NH3 adsorbed on the (10-15) surface of ruthenium precovered with 2.2 tmm per nm², 1.35 nm² cell, tmm: trimethylenemethane by rev-vdW-DF2 (remark: the layer rearranges into a lower form than its reference; the layer has a lower arrangement that the search missed; the search may have missed a lower arrangement of the layer) → shortest interfacial N–Ru bond, adsorbate N to surface Ru 2.21 Å, maximum N-H bond length within the adsorbate 1.03 Å